First-principles data

According to r2SCAN, Cd2O4Pt (Pbam) has a magnetic moment of 0.00 μB per atom.

At the r2SCAN level, Ge2Ni2Th (I4/mmm) shows a magnetic moment of 0.00 μB per atom.

According to r²SCAN+U, BaNi2O8Pr3 (Amm2) (remark: 4f moments left out; the magnetic order is undecided) has a magnetic moment of 0.21 μB per atom.

At the r2SCAN level, ClLi3O (P6_3/mmc) shows a magnetic moment of 0.00 μB per atom.

According to r2SCAN, Cu2GeSe2Te (Imm2) has a magnetic moment of 0.00 μB per atom.

At the rev-vdW-DF2 level, Bi2Se4Sr (R-3m) shows a magnetic moment of 0.00 μB per atom.

At the r2SCAN level, Na2Sn3Zn (Cm) shows a magnetic moment of 0.00 μB per atom.

According to r²SCANh, CeLi2N2 (P-3m1) has a magnetic moment of 0.00 μB per atom.

According to HSE06, AgCaF5 (P-1) (remark: the magnetic order is undecided) has a magnetic moment of 0.00 μB per atom.

According to r2SCAN, Be2CuGaS4 (I-42m) has a magnetic moment of 0.00 μB per atom.

According to r2SCAN, Ca5O6Sr (C2/m) has a magnetic moment of 0.00 μB per atom.

At the r²SCAN+U+rVV10 level, SrV2O5 (Pmmn) shows a magnetic moment of 0.00 μB per atom.

According to r2SCAN, PTaV (Pnma) has a magnetic moment of 0.00 μB per atom.

At the r2SCAN level, Bi12ZrO20 (I23) shows a magnetic moment of 0.00 μB per atom.

At the r²SCAN+rVV10 level, AgCd2InS4 (Pmn2_1) shows a magnetic moment of 0.00 μB per atom.

At the r²SCAN+U level, Mn2O5Tm (Pbam) (remark: 4f moments left out) shows a magnetic moment of 0.00 μB per atom.